First-principles data

We ran r2SCAN+rVV10 on a CuInP₂S₆ monolayer (CuInP₂S₆-type) (at -1% biaxial strain, uniform polarization reversal at fixed lattice, starting with the dipole pointing up, s is the path length over all atoms) (remark: not checked against measurements) and found that its height of the mobile cation above the layer's middle at s = 0.27 Å is 1.13 Å, its height of the mobile cation above the layer's middle at s = 0.55 Å is 0.87 Å, its height of the mobile cation above the layer's middle at s = 0.85 Å is 0.60 Å, its height of the mobile cation above the layer's middle at s = 1.17 Å is 0.33 Å, its height of the mobile cation above the layer's middle at s = 1.42 Å is 0.14 Å and its height of the mobile cation above the layer's middle at s = 1.72 Å is 0.00 Å.